{"compound": "Ca₂MoO₄ (010)", "space_group": "Pbca, no. 61", "system": "terminated by O over Ca, from the bulk band edges", "method": "r2SCAN+U", "electron affinity (EA) [eV]": 2.92}
{"compound": "CuTi(PO₄)₂ (10-1)", "space_group": "P2₁/m, no. 11", "system": "terminated by 2 O over O, from the bulk band edges", "method": "DFT (r2SCAN)", "electron affinity (EA) [eV]": 6.05}
{"compound": "C5H4N2O5Pb", "space_group": "P21/c", "system": "(011) surface, ending in HO over CN (out of C2H5ON2), CH5ON (out of C2H5ON2) and C, from the bulk band edges", "method": "hybrid DFT (HSE06)", "electron affinity (EA) [eV]": 3.04}
{"compound": "Sc2Zr2O7", "space_group": "C2/m", "system": "(001) surface, ending in half a plane of Sc over 2 O, from the bulk band edges", "method": "hybrid DFT (HSE06)", "electron affinity (EA) [eV]": 1.45}
{"compound": "BaGa2B2O7", "space_group": "Cmcm", "system": "(111) surface, ending in half a plane of O over GaB, O, O, half a plane of O and BO, from the bulk band edges", "method": "DFT (r2SCAN)", "electron affinity (EA) [eV]": 2.91}
{"compound": "Ag₂HgGeS₄ (101)", "space_group": "I-42m, no. 121", "system": "terminated by a half layer of Hg over S, from the bulk band edges", "method": "hybrid DFT (HSE06)", "electron affinity (EA) [eV]": 4.87}
{"compound": "Sr3CuRhO6", "space_group": "C2/c", "system": "(11-1) surface, ending in Sr over Sr and 2 O, from the bulk band edges", "method": "DFT (r2SCAN)", "electron affinity (EA) [eV]": 2.46}
{"compound": "CuCd₂InS₄ (110)", "space_group": "I-42m, no. 121", "system": "terminated by S over 2 Cd, from the bulk band edges", "method": "hybrid DFT (HSE06)", "electron affinity (EA) [eV]": 4.59}
{"compound": "Ba3MgPtO6", "space_group": "R-3c", "system": "(11-20) surface, ending in 2 Ba over 2 O, from the bulk band edges", "method": "hybrid DFT (HSE06)", "electron affinity (EA) [eV]": -0.75}
{"compound": "C₈H₂Mn₂O₆ (02-21)", "space_group": "R-3, no. 148", "system": "terminated by a half layer of O over O, a half layer of O, C, H, Mn, HO, Mn, HC, O, C, C₂O₂, 2 C, MnC, C, O, CO, 2 C, 2 C, CO, O, C, MnC, 2 C, C₂O₂, C, O, HC, Mn, HO, Mn, H, C, 2 O, O, O, 2 O and C, from the bulk band edges", "method": "r2SCAN+rVV10", "electron affinity (EA) [eV]": 4.02}
{"compound": "BiCr₃(BO₃)₄ (11-23)", "space_group": "R32, no. 155", "system": "terminated by O (out of BO) over a half layer of O and Cr, from the bulk band edges", "method": "r2SCAN+U", "electron affinity (EA) [eV]": 2.82}
{"compound": "PbTeO3", "space_group": "P41", "system": "(100) surface, ending in O over O and Pb2Te2, from the bulk band edges", "method": "DFT (r2SCAN)", "electron affinity (EA) [eV]": 2.65}